DFT results

## dimerized Si$_{0.5}$Ge$_{0.5}$(100)-(2×1) with all dimer atoms singly capped by chlorine, etch step (*Ge)2(*SiCl)GeCl + HCl(g) → (*Ge)(*SiCl)GeCl2 + *GeH (HCl breaking the Ge-Ge back bond), Ge site, nearest neighbors before the step: Cl 2.16 Å, Ge 2.44 Å, Ge 2.45 Å, Si 2.47 Å, bond broken: 2.45 Å, cell area: 1.22 nm²
transition-state theory on RPBE//r2SCAN+rVV10 results
remark: r2SCAN+rVV10 missed its lab check on barriers; a lower path may exist; one random arrangement of the alloy
base-10 logarithm of the reaction rate in s⁻¹ per unoccupied site, starting from the gaseous reactant at 1 Torr and 25 °C: -34.0
base-10 logarithm of the reaction rate in s⁻¹ per unoccupied site, starting from the gaseous reactant at 1 Torr and 250 °C: -18.2
base-10 logarithm of the reaction rate in s⁻¹ per unoccupied site, starting from the gaseous reactant at 1 Torr and 600 °C: -9.6

## H-terminated Si(100)-(2×1) with one H per dimer atom, reaction Si-H* + HfI4 → Si-HfI3* + HI (ligand exchange on a hydrogen-ended surface), surface supercell of 1.18 nm²
transition-state theory on ωB97M-V//r2SCAN+rVV10 results
remark: not checked against measurements
log₁₀ of the rate of crossing the barrier from the gas, per free site, in s⁻¹, at p = 1 Torr and T = 100 °C: -14.6
log₁₀ of the rate of crossing the barrier from the gas, per free site, in s⁻¹, at p = 1 Torr and T = 200 °C: -11.4
log₁₀ of the rate of crossing the barrier from the gas, per free site, in s⁻¹, at p = 1 Torr and T = 300 °C: -9.2
log₁₀ of the rate of crossing the barrier from the gas, per free site, in s⁻¹, at p = 1 Torr and T = 400 °C: -7.7
log10 of the rate constant in s⁻¹ from the adsorbed state at 100 °C: -9.3
log10 of the rate constant in s⁻¹ from the adsorbed state at 200 °C: -4.5